Calculated properties

We ran MS2 on Ti2CsP2 (I4/mmm) and found that its calculated band gap E_g is 0.00 eV.
We ran DFT (LDA) on ZrO2 (Fm-3m) and found that its calculated band gap E_g is 3.37 eV. Experiment gives ZrO2 (Fm-3m) a band gap of 5.8 eV (cubic fluorite, indirect).
When SnGe5Se6 (Pm) (+1% isotropic strain within the (001) plane) is calculated with DFT-HSE06, the calculated band gap E_g is 0.28 eV.
We ran LAK on InF3 (R-3c) (started as R-3c) and found that its calculated band gap E_g is 5.21 eV. When it is measured, the band gap is 8.2 eV.
We ran WC on tetrataenite (FeNi) (+3% isotropic strain within the (100) plane) and found that its calculated band gap E_g is 0.00 eV.
We ran AM05 on Al6Ta3Hf3C10 (P-3m1) and found that its calculated band gap E_g is 0.00 eV.
We ran PBE+D3(BJ) on LuOI (P4/nmm) and found that its calculated band gap E_g is 3.27 eV.
When WSiC2 (P3m1) (-3% isotropic strain within the (0001) plane) is calculated with DFT-PBEsol, the calculated band gap E_g is 0.00 eV.
We ran HSE06@PBE on ordered W0.25Mo0.75S1.75Se0.25 (P3m1) ((0001)-plane biaxial strain: +2%, cell clamped out of plane) and found that its calculated band gap E_g is 0.84 eV.
We ran DFT-r2SCAN on Al2GeGa5 (P3m1) and found that its calculated band gap E_g is 0.00 eV.
We ran HSEsol on ordered In0.5Ga0.5Sb (P3m1) (+3% uniaxial strain parallel to [1-100]) (remark: doubtful: the step to a band edge, which was taken from another method's bands, may not hold here) and found that its calculated band gap E_g is 0.00 eV. When unstrained In0.5Ga0.5Sb (alloy, F-43m) is measured, the band gap is 0.34 eV.
We ran DFT-PBE on AlIn2As3 (P3m1) (lattice fixed to that of In2GaAs3) and found that its calculated band gap E_g is 0.00 eV.
When Sn4Si4C5Ge3 (P3m1) (-2.4% isotropic strain within the (0001) plane) is calculated with r²SCAN+rVV10, the calculated band gap E_g is 0.00 eV.
When ordered Si2.5Ge0.5C2 (R3m) is calculated with GFN1-xTB (tight binding), the calculated band gap E_g is 0.00 eV.
We ran HSE06@PBE on a two-dimensional (2D) nanosheet of Bi2S3 (under an in-plane biaxial strain of +2.4%) and found that its calculated band gap E_g is 1.48 eV.
When a two-dimensional (2D) nanosheet of PtSnS3Se is calculated with DFT-PBEsol, the calculated band gap E_g is 1.19 eV.
We ran LDA+U on karrooite (MgTi2O5) (Cmcm) and found that its calculated band gap E_g is 3.24 eV. In experiments on MgTi2O5 (Cmcm), the band gap is 3.4 eV (pseudobrookite).
We ran DFT-PBEsol on KRbMn2F6 (Fm-3m) (+2.25% biaxial strain in the (001) plane) and found that its calculated band gap E_g is 2.44 eV.
When rutile GeO2 (P4_2/mnm) is calculated with LDA (VWN), the calculated band gap E_g is 1.83 eV. In the lab, it shows an optical gap of 5.35 eV (rutile, direct-allowed transition).
We ran DFT-HSE06 on Ca3GeS (Pm-3m) and found that its calculated band gap E_g is 0.54 eV.
When γ-TiCu (P4/nmm) is calculated with WC, the calculated band gap E_g is 0.00 eV.
We ran AM05 on MoSi2-type Au2Al (I4/mmm) and found that its calculated band gap E_g is 0.00 eV. Measurements on Au2Al (phase not stated) find a band gap of 0 eV (metallic, no gap).
When Si8C7Ge (Pm) is calculated with DFT-PBE, the calculated band gap E_g is 0.00 eV.
We ran GW (G0W0 from PBEsol) on Mg2SSe (P-4m2) (+1.2% biaxial strain in the (001) plane) and found that its calculated band gap E_g is 4.19 eV.